With harmonic transition-state theory on optB88-vdW//rev-vdW-DF2, we obtain for N2H4(ad) → 2 NH2(ad) on Mo(110) (CH2CHCH2 precoverage: 2.7 nm⁻²) (periodic surface cell of 1.12 square nanometres) (remark: the same calculation in rev-vdW-DF2 missed its lab check on clean surfaces' barriers; any barrier to entering the layer is left out) a decadic logarithm of the reactive sticking coefficient at 300 °C in the absence of blocking by the layer of 0.0.
Calculations on N2H4(ad) → 2 NH2(ad) on Ru(0001) (NH precoverage: 9.8 nm⁻²) (periodic surface cell of 1.02 square nanometres) with harmonic transition-state theory on rev-vdW-DF2 (remark: this method missed its lab check on clean surfaces' barriers; the barrier may be too high, as the path starts above the reactants' lowest state; the layer rearranges into a higher form than its reference, and a lower one may exist; any barrier to entering the layer is left out) yield a decadic logarithm of the reactive sticking coefficient at 300 °C in the absence of blocking by the layer of -2.4.